Computed values

PBEsol ΔSCF on r2SCAN+rVV10 geometries predicts that a surface Co atom (bonded to 7 Si, and to Cl and Mo of the adsorbate; 0.4 Å below the adsorbate-free surface's top heavy atom) beside reacted MoCl5 (split into Cl3Mo (on Co and Si), Cl (on Co and Si) and Cl (on Si)) on CoSi<sub>2</sub>(111) (bare, Si-Co-Si termination) (surface coverage 0.91 nm⁻²) (remark: its lab check passed, but had no case like this; its calibration, in a metal, may not carry over; other products may be lower) has a core-level Co 2p3/2 binding energy (from the Fermi level, calibrated to one measured line) of 778.45 eV.